crystal; theory; remark; result
Cmc21 ZrGeTe4(010) on I-42d CuInSe2(110); r2SCAN+rVV10 with HSE06 band edges; -; "valence band lineup (ZrGeTe4 measured from CuInSe2) 0.221 eV; conduction band lineup (ZrGeTe4 measured from CuInSe2) 0.118 eV"
Zn/ZnS(110) Schottky junction; DFT (r2SCAN); -; interfacial energy 0.807 J m⁻²
tetragonal CoPt(001)/orthorhombic GeAsSe(001); r2SCAN+rVV10 with HSE06 band edges; this method failed a lab check: a barrier's change between two metals on one substrate; "electron barrier height 1.30 eV; hole barrier height 0.974 eV"
zincblende GeSi; hybrid DFT (HSE06); -; calculated lowest direct bandgap 2.62 eV
scheelite-type SrZnF4(001)/cubic KMgF3(100) stack; r2SCAN+rVV10 with HSE06 band edges; -; "valence band lineup (SrZnF4 measured from KMgF3) -0.961 eV; conduction band lineup (SrZnF4 measured from KMgF3) -3.10 eV"
hexagonal Hf(10-10)/monoclinic Ba2TiO4(010); r2SCAN+rVV10 with HSE06 band edges; this method failed a lab check: a barrier's change between two metals on one substrate; "electron barrier height 1.05 eV; hole barrier height 4.72 eV"
film of C11b TaNi2(110) on hexagonal Si3N4(0001); r2SCAN+rVV10; -; "closest atomic contact across the interface 1.96 Å; interfacial dipole energy -0.287 eV"
film of face-centered cubic Au(100) on monoclinic La2SiO5(010), coincidence cell 4; r2SCAN+rVV10; -; "closest atomic contact across the interface 2.18 Å; interfacial dipole energy 0.883 eV"